## Si: silicon with 1 C and 2 In added, and 2 Si removed, structure 56371b
r2SCAN meta-GGA results
total energy change from the initial state: -0.52 eV

## MgO: MgO with 1 C and 2 O added, and 2 Mg removed, in charge state −2, structure f7ca1a
PBEsol results
total energy change from the initial state: -0.77 eV

## HfO2: polar orthorhombic HfO2 with 1 O and 2 Ti added, and 2 Hf removed, in charge state −2, structure ee0a83
PBEsol results
total energy change from the initial state: -0.26 eV

## Ru: the Ru(0001) surface with 1 C and 3 O added, structure fc623f
PBEsol results
total energy change from the initial state: -0.46 eV

## SiO2: α-quartz with 3 O added, in charge state −2, structure 07cc50
PBEsol results
total energy change from the initial state: -0.86 eV

## Ge: the Ge(001) surface with 1 Cl, 1 Ge, 1 S and 2 H added, structure 1aef83
PBEsol results
total energy change from the initial state: -2.15 eV

## MoS2: monolayer MoS2 with 1 Mo, 1 N and 2 O added, and 2 S removed, structure db57da
PBEsol results
total energy change from the initial state: -0.81 eV

## TiN: the TiN(001) surface with 1 N, 1 Si and 1 Ti added, structure 6b4c2a
PBEsol results
total energy change from the initial state: 0.26 eV

## In2O3: In2O3 with 2 Ga, 1 O and 1 Si added, and 3 In removed, in charge state −1, structure 5e1d85
PBEsol results
total energy change from the initial state: -0.34 eV

## AlN: AlN with 2 O added and 3 N removed, in charge state +2, structure f7d151
r2SCAN meta-GGA results
total energy change from the initial state: -0.45 eV

## SiC: 4H-SiC with 3 Cl and 1 Si added, in charge state +2, structure d8e025
PBEsol results
total energy change from the initial state: 0.82 eV

## Cu: the Cu(111) surface with 1 F and 2 S added, structure 967d62
PBEsol results
total energy change from the initial state: -0.16 eV